Calculated properties

According to r²SCAN, CuGaSnSe<sub>4</sub> [I-4, no. 82] (remark: without LO-TO splitting) has a highest Γ-point phonon frequency of 241 cm⁻¹.

At the r²SCAN level, RhPb<sub>2</sub>(100) [I4/mcm, no. 140] shows an E<sub>vac</sub> − E<sub>F</sub> of 3.87 eV.

At the Boltzmann equation in r²SCAN level, spinel ZnSc<sub>2</sub>S<sub>4</sub> shows a coherence fraction κ<sub>C</sub>/(κ<sub>P</sub> + κ<sub>C</sub>) at 300 K from r2SCAN BTE calculations of 3.73 %, a κ<sub>L</sub> anisotropy (max/min) at 300 K from the r²SCAN phonon BTE of 1.00, a lattice thermal conductivity along the least conductive direction at 300 K (BTE, r2SCAN) of 9.07 W m-1 K-1, a mean relative phonon linewidth at 300 K (BTE, r2SCAN) of 1.53 % and an avg. lattice thermal conductivity (LTC) at 300 K with the r2SCAN meta-GGA of 9.1 W m-1 K-1.

According to r²SCAN, Th<sub>3</sub>UN<sub>6</sub> [R-3, no. 148] has a V/N of 17.2 Å^3/atom.

At the r²SCAN level, Ca<sub>4</sub>Pd<sub>5</sub>PtP<sub>6</sub> [Immm, no. 71] shows a bulk modulus of 111 GPa.

According to r²SCAN, Ti<sub>3</sub>O<sub>2</sub>(01-12) [R-3c, no. 167] has an E<sub>vac</sub> − E<sub>F</sub> of 2.91 eV.

According to r²SCAN, K<sub>2</sub>PdF<sub>5</sub> [P4/mmm, no. 123] has a ρ of 3.27 g/cc and an energy relative to competing phases of 25 meV per atom.

According to r²SCAN, CsNaHfTe<sub>3</sub> [Cmcm, no. 63] has a V/N of 35.5 Å^3/atom.

At the r²SCAN level, La2Zn2O5 [Pnma] shows a ρ of 6.49 g/cc, an energy relative to competing phases of 52 meV per atom and an E<sub>coh</sub> per atom of 5.50 eV/atom.

According to HSE, Ti<sub>3</sub>GeO<sub>8</sub> [C222, no. 21] has a calculated smallest direct gap of 3.99 eV and a calculated energy gap including spin-orbit interaction of 3.98 eV.

At the an optimally tuned hybrid (PBE-based, with a spin-orbit correction) level, AgCd<sub>2</sub>AlSe<sub>4</sub> [I-42m, no. 121] shows a min. direct gap minus E<sub>g</sub> (optimally tuned hybrid DFT) of 0.00 eV.

At the r²SCAN level, Sr<sub>2</sub>LaO<sub>3</sub> [Immm, no. 71] shows a bulk modulus of 106 GPa.

According to strained cells' stresses (r²SCAN+rVV10), Ag3CuIn4Te8 [P-4] has a P-wave modulus (AMSET input) of 67 GPa.

According to G₀W₀@r²SCAN, Na<sub>3</sub>Sn<sub>4</sub>S<sub>8</sub> [C2/m, no. 12] has a G0W0/r2SCAN relative band narrowing at E<sub>F</sub> of -10 %, a r2SCAN+G0W0 occupied QP bandwidth of 9.08 eV and a quasiparticle renormalization factor Z at E<sub>F</sub> from G₀W₀ on top of r²SCAN of 0.666.

According to r²SCAN, from the optical spectrum, Ta4MoFe [P-3m1] has a plasma frequency of the Drude term of 3.58 eV.

According to r²SCAN, Sc<sub>3</sub>AgO [I4/mcm, no. 140] has a magnetic moment per atom of 0.00 Bohr magnetons per atom.

According to HSE, Ca<sub>3</sub>SbBO<sub>3</sub> [P6<sub>3</sub>/mmc, no. 194] has a calculated band gap of 2.89 eV.

According to r²SCAN+rVV10, Ba<sub>2</sub>ZnAs<sub>2</sub> [Ibam, no. 72] has a κ<sub>L</sub> along a at 300 K (BTE, r2SCAN) of 1.58 W m-1 K-1, a b-axis κ<sub>l</sub> at T = 300 K obtained by solving the BTE with the r²SCAN functional of 1.30 W m-1 K-1, a c-axis lattice thermal conductivity at 300 K from the Boltzmann transport equation with r2SCAN of 2.02 W m-1 K-1, a mean free path above which phonons carry half of the heat at 300 K (Boltzmann transport, r²SCAN) of 23.1 nm, an average lattice thermal conductivity κ<sub>L</sub> at 300 K without isotope scattering (Boltzmann transport equation, r2SCAN) of 1.64 W m-1 K-1 and a fractional four-phonon contribution to the inverse lifetime of heat-carrying phonons at 300 K from Boltzmann transport theory at the r2SCAN level of 5.5 %.

At the r²SCAN level, the (001) surface of ScNb4C4 [I4/m] shows an E<sub>vac</sub> − E<sub>F</sub> of 3.60 eV.

At the r²SCAN level, CuSi<sub>2</sub>P<sub>3</sub>(010) [Cc, no. 9] shows an ionization energy of 4.97 eV.

According to HSE06 with spin-orbit coupling where it matters, at 300 K, langasite-type barium tantalum gallium silicate (carriers: holes) has a HSE06 density-of-states hole mass m<sub>dh</sub> of 7.27 m0.

According to r²SCAN, MgAg<sub>4</sub>In [C2/m, no. 12] has a V/N of 18.2 Å^3/atom.

According to r²SCAN+rVV10, La2MgZrO6 [P21/c] has a calculated band gap of 4.80 eV.

According to r²SCAN+rVV10, Ga<sub>4</sub>Bi<sub>3</sub>As [P-43m, no. 215] has a modulus of elasticity in shear of 28 GPa and a Young's modulus of elasticity of 70 GPa.

At the r²SCAN level, PbGeTeO<sub>6</sub> [P312, no. 149] shows a bulk modulus of 116 GPa.

According to r²SCAN, EuRhIn2 [Cmcm] has a modulus of elasticity in shear of 26 GPa and a Young's modulus of elasticity of 69 GPa.

According to r²SCAN, K2Sn3O7 [Pnma] has a mean free path above which phonons carry half of the heat at 300 K (Boltzmann transport, r²SCAN) of 21.2 nm, an average lattice thermal conductivity κ<sub>L</sub> at 300 K without isotope scattering (Boltzmann transport equation, r2SCAN) of 6.23 W m-1 K-1 and a fractional four-phonon contribution to the inverse lifetime of heat-carrying phonons at 300 K from Boltzmann transport theory at the r2SCAN level of 7.2 %.

At the r²SCAN+rVV10 level, ordered CuInSe<sub>1.5</sub>S<sub>0.5</sub>(001) [C2, no. 5] shows a surface formation energy of 0.60 J/m^2.

At the r²SCAN level, Y<sub>6</sub>CN<sub>2</sub> [C2/m, no. 12] shows a phonon-limited resistivity at 300 K along the most conductive direction (r2SCAN, with any spin-orbit correction) of 33.02 μΩ·cm.

At the r²SCAN level, ZnZrN<sub>2</sub> [Pna2<sub>1</sub>, no. 33] shows a V/N of 13.6 Å^3/atom.

According to HSE, Si<sub>2</sub>Se [Pmmn, no. 59] has a calculated smallest direct gap of 0.20 eV.

At the r²SCAN+rVV10 level, Li<sub>2</sub>SnSe<sub>3</sub> [Cmc2<sub>1</sub>, no. 36] shows a calculated band gap of 1.18 eV.